DFT results

gas-phase dissociative ionization e⁻ + Mo(PMe3) → Mo⁺ + PMe3 + 2 e⁻; ωB97M-V//ωB97X-D3(BJ) (remark: not checked against measurements; a ground state's spin is unsure); thermodynamic threshold (T = 0 K) 7.30 eV
the gas-phase dissociative electron attachment e⁻ + ZrF2(OH)2 → ZrF(OH)2⁻ + F; PBE0-D3(BJ)//ωB97X-D3(BJ) (remark: not checked against measurements); thermodynamic threshold (T = 0 K) 6.14 eV
reaction Ir(PF₃)₂(g) + e⁻ → Ir(PF₃)(g) + PF₃⁻(g); B2GP-PLYP-D3(BJ)//ωB97X-D3(BJ) (remark: not checked against measurements); thermodynamic threshold (T = 0 K) 1.98 eV
the gas-phase dissociative ionization e⁻ + Ru(C2H4)(CO)3 → Ru(C2H4)(CO)2 + CO⁺ + 2 e⁻; B2GP-PLYP-D3(BJ)//ωB97X-D3(BJ) (remark: not checked against measurements); thermodynamic threshold (T = 0 K) 15.71 eV
H-atom loss on electron ionization of gaseous MoH(CO)₂ (products: Mo(CO)₂⁺ + H + 2 e⁻); r2SCAN-D4//ωB97X-D3(BJ) (remark: not checked against measurements); thermodynamic threshold (T = 0 K) 10.11 eV
reaction VO(NH₂)₂(g) + e⁻ → VO(NH₂)(g) + NH₂⁻(g); PBE0-D3(BJ)//ωB97X-D3(BJ) (remark: not checked against measurements); thermodynamic threshold (T = 0 K) 3.45 eV
reaction Bi(OH)₂(g) + e⁻ → Bi(OH)⁺(g) + OH⁻(g) + e⁻; CCSD(T)//ωB97X-D3(BJ) (remark: not checked against measurements); thermodynamic threshold (T = 0 K) 8.71 eV
gas-phase dissociative electron attachment e⁻ + Al(EtCp) → Al + EtCp⁻; CCSD(T)//ωB97X-D3(BJ) (remark: not checked against measurements); thermodynamic threshold (T = 0 K) 2.22 eV
gas-phase dissociative electron attachment e⁻ + Sn(NMe2) → Sn⁻ + NMe2; CCSD(T)//ωB97X-D3(BJ) (remark: not checked against measurements); thermodynamic threshold (T = 0 K) 1.34 eV
gas-phase dissociative electron attachment e⁻ + GeHMe2Cl → GeMe2Cl + H⁻; CCSD(T)//ωB97X-D3(BJ) (remark: not checked against measurements); thermodynamic threshold (T = 0 K) 2.87 eV
gas-phase dissociative ionization e⁻ + InMe(NiPr2) → In(NiPr2) + CH3⁺ + 2 e⁻; ωB97M-V//ωB97X-D3(BJ) (remark: not checked against measurements); thermodynamic threshold (T = 0 K) 10.51 eV
gas-phase negative ion formation via e⁻ + TaS₂ → TaS⁻ + S; ωB97M-V//ωB97X-D3(BJ) (remark: not checked against measurements; spin-contaminated); thermodynamic threshold (T = 0 K) 3.90 eV
electron-impact dissociative attachment of SiHCl₂Br gas forming SiHClBr and Cl⁻; r2SCAN-D4//ωB97X-D3(BJ) (remark: not checked against measurements); thermodynamic threshold (T = 0 K) 0.97 eV
gas-phase negative ion formation via e⁻ + MoBr₂(CO)₄ → MoBr(CO)₄⁻ + Br; ωB97M-V//ωB97X-D3(BJ) (remark: not checked against measurements; far from the other functionals); thermodynamic threshold (T = 0 K) -0.65 eV
electron-impact cracking of BH₂(OH) gas to BH₂⁺ + OH + 2e⁻; B2GP-PLYP-D3(BJ)//ωB97X-D3(BJ) (remark: not checked against measurements); thermodynamic threshold (T = 0 K) 14.62 eV
gas-phase dissociative ionization e⁻ + Ga(OMe) → Ga + OCH3⁺ (rearranged) + 2 e⁻; CCSD(T)//ωB97X-D3(BJ) (remark: not checked against measurements); thermodynamic threshold (T = 0 K) 11.29 eV
reaction Pd(OAc)₂(g) + e⁻ → Pd(OAc)⁺(g) + OAc⁻(g) + e⁻; ωB97M-V//ωB97X-D3(BJ) (remark: not checked against measurements); thermodynamic threshold (T = 0 K) 8.78 eV
the gas-phase dissociative ionization e⁻ + InMe(Me-amd) → InMe⁺ + Me-amd + 2 e⁻, Me-amd: N,N'-dimethylacetamidinato; B2GP-PLYP-D3(BJ)//ωB97X-D3(BJ) (remark: not checked against measurements); thermodynamic threshold (T = 0 K) 9.37 eV
gas-phase dissociative electron attachment e⁻ + Ta(NtBu)(NMe2) → Ta(NMe2) + NtBu⁻; B2GP-PLYP-D3(BJ)//ωB97X-D3(BJ) (remark: not checked against measurements; spin-contaminated); thermodynamic threshold (T = 0 K) 6.04 eV
the gas-phase dissociative electron attachment e⁻ + AlMe2(OSiMe3) → AlMe(OSiMe3) + CH3⁻; PBE0-D3(BJ)//ωB97X-D3(BJ) (remark: not checked against measurements); thermodynamic threshold (T = 0 K) 3.46 eV
electron-impact dissociative attachment of AlH₂I gas forming AlHI and H⁻; ωB97M-V//ωB97X-D3(BJ) (remark: not checked against measurements); thermodynamic threshold (T = 0 K) 2.78 eV
dipolar dissociation (DD) channel e⁻ + InHF → F⁻ + [InH]⁺ + e⁻ (gas phase); CCSD(T)//ωB97X-D3(BJ) (remark: not checked against measurements); thermodynamic threshold (T = 0 K) 8.24 eV
gas-phase dissociative electron attachment e⁻ + WMe3 → WMe2 + CH3⁻; PBE0-D3(BJ)//ωB97X-D3(BJ) (remark: not checked against measurements); thermodynamic threshold (T = 0 K) 3.03 eV
gas-phase dissociative ionization e⁻ + Ge(NMe2)4 → Ge(NMe2)3⁺ + NMe2 + 2 e⁻; B2GP-PLYP-D3(BJ)//ωB97X-D3(BJ) (remark: not checked against measurements); thermodynamic threshold (T = 0 K) 8.67 eV
the gas-phase dissociative ionization e⁻ + W(CO)(PH3) → W(CO) + PH3⁺ + 2 e⁻; r2SCAN-D4//ωB97X-D3(BJ) (remark: not checked against measurements; a ground state's spin is unsure); thermodynamic threshold (T = 0 K) 11.16 eV
gas-phase ion-pair formation e⁻ + MoCl4(NCMe)2 → MoCl4(NCMe)⁻ + MeCN⁺ + e⁻, NCMe: acetonitrile; PBE0-D3(BJ)//ωB97X-D3(BJ) (remark: not checked against measurements); thermodynamic threshold (T = 0 K) 9.97 eV
the gas-phase dissociative ionization e⁻ + SbO2(OH) → SbO2 + OH⁺ + 2 e⁻; B2GP-PLYP-D3(BJ)//ωB97X-D3(BJ) (remark: not checked against measurements); thermodynamic threshold (T = 0 K) 15.83 eV
the gas-phase dissociative electron attachment e⁻ + BH(NHMe)2 → BH(NHMe)⁻ + NHMe; B2GP-PLYP-D3(BJ)//ωB97X-D3(BJ) (remark: not checked against measurements); thermodynamic threshold (T = 0 K) 5.35 eV
gas-phase negative ion formation via e⁻ + IrO₂Cl → IrOCl⁻ + O; CCSD(T)//ωB97X-D3(BJ) (remark: not checked against measurements; a large triples correction; a ground state's spin is unsure); thermodynamic threshold (T = 0 K) 2.24 eV
dissociative ionization of gaseous SnH₂Br₂ into SnHBr₂ + H⁺ + 2 e⁻ by electron impact; ωB97M-V//ωB97X-D3(BJ) (remark: not checked against measurements); thermodynamic threshold (T = 0 K) 16.43 eV
gas-phase dissociative ionization e⁻ + PHEt → PEt + H⁺ + 2 e⁻; B2GP-PLYP-D3(BJ)//ωB97X-D3(BJ) (remark: not checked against measurements); thermodynamic threshold (T = 0 K) 16.71 eV
gas-phase dissociative ionization e⁻ + GaHEt → GaH + C2H5⁺ + 2 e⁻; ωB97M-V//ωB97X-D3(BJ) (remark: not checked against measurements); thermodynamic threshold (T = 0 K) 9.21 eV